DFT results

## diamond-cubic germanium, fluorine-antimony pair (Fᵢ–Sb_{Ge}), at the measured lattice, charge 0, atom: Ge with 3 Ge at 2.43 to 2.46 Å, 1 Sb at 2.62 Å and 1 F at 2.92 Å, 2.6 Å from the defect
DFT-r2SCAN results
ground-state Bader charge of Ge: 0.03 e
change in Ge Bader charge relative to the perfect crystal: 0.03 e